PET-OMat-S (machine-learned potential) predicts that YNiGa (P63/mmc) has a formation energy of -0.62 eV/atom. PBEsol predicts that Mn3Fe2RuNi3Ga3 (Imm2) has a formation energy of -0.19 eV/atom.